* lead telluride (110) on top of silicon(110), lattice match 2: r²SCAN+rVV10 work of separation 1.20 J m⁻², smallest cross-interface atomic separation 2.56 angstrom, interface dipole potential -0.643 eV
* Im-3m Mo(110) on F-43m CdSe(110), fit 3: r²SCAN+rVV10 (remark: this method failed a lab check: work of separation) work of separation 1.92 J m⁻²
* Nb2Se3(10-1) on top of iridium(111): r²SCAN+rVV10 work of separation 1.67 J m⁻², smallest cross-interface atomic separation 2.44 angstrom, contact potential difference V_CPD -0.788 eV
* thorium mononitride (100) on top of boron arsenate (100): r²SCAN+rVV10 (remark: this method failed a lab check: work of separation) work of separation 3.02 J m⁻²
* sodium phosphide (0001) on top of hexagonal molybdenum ditelluride (0001): r²SCAN+rVV10 work of separation 0.372 J m⁻², smallest cross-interface atomic separation 3.17 angstrom, interface dipole potential -1.63 eV
* BaPdS2(010) on top of magnesium iodide (0001), lattice match 2: r²SCAN+rVV10 work of separation 0.245 J m⁻², smallest cross-interface atomic separation 3.57 angstrom, interface dipole potential 0.0202 eV
* BaAg5(0001) on top of dititanium oxide (0001): r²SCAN+rVV10 work of separation 2.95 J m⁻², smallest cross-interface atomic separation 2.83 angstrom, contact potential difference V_CPD -0.621 eV
* rubidium auride oxide (110) on top of hafnium silicate (101): r²SCAN+rVV10 work of separation 1.90 J m⁻², smallest cross-interface atomic separation 1.93 angstrom, interface dipole potential -3.89 eV
* lanthanum monoselenide (100) on top of Ba2OTe(001): r²SCAN+rVV10 (remark: this method failed a lab check: work of separation) work of separation 0.459 J m⁻²
* iron diselenide (101) on top of Cu2ZnGeTe4(100), lattice match 2: r²SCAN+rVV10 work of separation 0.524 J m⁻², smallest cross-interface atomic separation 2.50 angstrom, interface dipole potential 0.424 eV
* P63/mmc K3P(10-10) on I-42d CuInS2(103): r²SCAN+rVV10 work of separation 1.18 J m⁻², smallest cross-interface atomic separation 2.18 angstrom, interface dipole potential -2.95 eV
* magnesium fluoride (110) on top of TiPtGe(110): r²SCAN+rVV10 work of separation 0.690 J m⁻², smallest cross-interface atomic separation 2.05 angstrom, interface dipole potential 0.187 eV
* FeCo(110) on top of lead sesquioxide (100): r²SCAN+rVV10 (remark: this method failed a lab check: work of separation) work of separation 2.58 J m⁻²
* aluminum(100) on top of tantalum arsenide (103): r²SCAN+rVV10 work of separation 1.73 J m⁻², smallest cross-interface atomic separation 2.50 angstrom, contact potential difference V_CPD -0.510 eV
* hafnium silicate (101) on top of cubic zinc sulfide (110): r²SCAN+rVV10 work of separation 0.942 J m⁻², smallest cross-interface atomic separation 2.05 angstrom, interface dipole potential -1.25 eV
* P63/mmc Re(0001) on Fm-3m BaS(100), fit 2: r²SCAN+rVV10 (remark: this method failed a lab check: work of separation) work of separation 1.23 J m⁻²
* Cmcm NiB(010) on Im-3m W(100), fit 4: r²SCAN+rVV10 work of separation 4.50 J m⁻², smallest cross-interface atomic separation 2.33 angstrom, contact potential difference V_CPD 0.636 eV
* indium(101) on top of Pd3Sn(111): r²SCAN+rVV10 work of separation 2.09 J m⁻², smallest cross-interface atomic separation 2.77 angstrom, contact potential difference V_CPD -0.753 eV
* SmSF(001) on top of tin telluride (111), lattice match 2: r²SCAN+rVV10 work of separation 0.354 J m⁻², smallest cross-interface atomic separation 3.00 angstrom, interface dipole potential 0.586 eV
* rhombohedral alumina(0001) on top of ditellurium pentoxide (10-1): r²SCAN+rVV10 work of separation 1.36 J m⁻², smallest cross-interface atomic separation 1.80 angstrom, interface dipole potential -0.678 eV
* I41/amd MoB(001) on F-43m GaSb(110), fit 2: r²SCAN+rVV10 (remark: this method failed a lab check: work of separation) work of separation 1.53 J m⁻²
* CaCd2As2(0001) on top of silver iodide (111)A, lattice match 2: r²SCAN+rVV10 work of separation 0.705 J m⁻², smallest cross-interface atomic separation 2.59 angstrom, interface dipole potential -0.769 eV
* P4/nmm SnO(001) on Pm-3m SrZrO3(100): r²SCAN+rVV10 work of separation 0.431 J m⁻², smallest cross-interface atomic separation 3.34 angstrom, interface dipole potential 0.375 eV
* tungsten mononitride (0001) on top of Nb3Pt(110), lattice match 3: r²SCAN+rVV10 work of separation 5.90 J m⁻², smallest cross-interface atomic separation 2.62 angstrom, contact potential difference V_CPD 1.25 eV